Computed values

α-quartz silicon(IV) oxide, Hf_Si-H_i, charge -1, C1 symmetry, local vibrational mode: the 3rd highest of 4, in a phonon gap; HSE06 at r²SCAN's lattice (remark: its lab check passed, but had no case like this); harmonic vibrational frequency (72-site supercell, single k-point) 978 cm^-1
H-terminated Si(110) (one H per surface Si atom), band of the antisymmetric Hf-Cl stretch of Cl bonded to Hf (2 modes per cell) at the reacting site after the step Si-H* + HfCl4 → Si-HfCl3* + HCl, computational cell 1.3 nm² in area; rev-vdW-DF2 (remark: the product may have lower forms); intensity-weighted average harmonic wavenumber 384 cm^-1